Calculated properties

Q: What does r2SCAN+rVV10 give for Li2UI6 [P-31m, trigonal]?
A: The computed minimum vertical gap between the valence and conduction bands is 0.98 eV and the computed band gap with SOC is 0.71 eV.

Task: estimate the r2SCAN result for Ni8In [I4/mmm].
Answer: E_f 0.02 eV per atom

Task: estimate the r2SCAN result for MgRh3Ga2 [P4/mmm, tetragonal].
Answer: imaginary part of the interband dielectric function at 0.5 eV 17, imaginary part of the interband dielectric function at 0.75 eV 23, imaginary part of the interband dielectric function at 1 eV 22, imaginary part of the interband dielectric function at 1.25 eV 21, imaginary part of the interband dielectric function at 1.5 eV 22 and imaginary part of the interband dielectric function at 2 eV 17

Q: What does r2SCAN+rVV10 give for Y3BiSb2 [Immm, orthorhombic]?
A: The mean net atomic charge of Y from Bader analysis is 1.73 e, the mean net atomic charge of Bi from Bader analysis is -1.66 e and the mean net atomic charge of Sb from Bader analysis is -1.76 e.